compound	space group	method	elastic stiffness coefficient c<sub>33</sub> [GPa]	elastic stiffness coefficient c<sub>44</sub> [GPa]	ν<sub>VRH</sub>	speed of sound (longitudinal, polycrystalline) [km s⁻¹]	isotropic aggregate V<sub>S</sub> [km s⁻¹]	Debye temperature from elastic wave velocities [K]
LaSc<sub>2</sub>Ga<sub>2</sub>	I4/mmm	hybrid DFT (HSE06)	143.9	50.02	0.247	4.887	2.833	323.0